DFT results

[ωB97X-D3(BJ)] ligand-exchange pathway from GaF3 + SiH(CH3)3 to GaHF2 + SiF(CH3)3 in the gas phase: distance between the newly bonded Ga and H atoms in the first product = 1.54 angstrom, Mayer bond order of the new Ga-H bond in the first product = 0.97, net atomic charge of Ga in the first product by Hirshfeld partitioning = 0.68 e, Si-F distance (new bond, second product) = 1.62 angstrom, Mayer bond order of the new Si-F bond in the second product = 1.07, Hirshfeld charge on Si in the second product = 0.45 e